cubic perovskite RbCdF3
functional: AM05
volume per atom: 17.7 Å^3/atom

SiSn in P3m1, no. 156, phosphorus replacing tin (P_Sn) (site 1 of 4), 1 in 16
functional: GGA-PBEsol
remark: doubtful: the moment doesn't fit the electron count, so bands are partly filled on this k-mesh
total magnetic moment per cell: 0.767 μB
maximum local spin moment: 0.062 μB

Sn3Si5Ge8 in R3m, no. 160
functional: MACE-MPA-0 (machine-learned potential)
second-order elastic constant C44: 25.89 GPa
Voigt-Reuss-Hill Poisson ratio ν_VRH: 0.306
Vickers hardness H_V from an empirical formula: 4.314 GPa

Hg2Zn8S2Te3Se5 in C2, no. 5
functional: GGA-PBEsol
absorption edge at α = 10 μm⁻¹: 1.823 eV
spectral reflectance at 589 nm: 28.10 %
real refractive index (589 nm): 3.147
extinction coefficient at 589 nm: 0.556
real refractive index (193 nm): 1.990
extinction coefficient at 193 nm: 2.178